DFT results

We ran r²SCAN on AgAl4Ga [P2/c, #13] and found that its absorption of a small sphere in water (400 to 700 nm) is 3.6 μm²/μm³ and its absorption of a small sphere in water (700 to 1350 nm) is 1.2 μm²/μm³.
When C2I3N2Rb [Pmmn, #59] is calculated with r2SCAN+rVV10, the nearest neighbours (C–N) is 1.16 Å, the nearest neighbours (C–I) is 2.05 Å, the nearest neighbours (Rb–N) is 2.96 Å and the nearest neighbours (I–I) is 3.24 Å.